First-principles data

When the (112̄0) face of FeCo₃Ni₄ (space group R3m, #160) (4.9 Å film) is calculated with PBEsol, the mean distance to the nearest neighbour is 2.357 Å, the distance between the film's outermost nuclei is 3.729 Å and the shortest distance between two atoms is 2.341 Å.

We ran PBEsol on a thin (100)-oriented layer of TiFePt₂ (about 8 Å thick ({110} on the underlying tetragonal axes), with Ni for the outermost Fe) (remark: doubtful) and found that its theoretical band gap is 0.00 eV.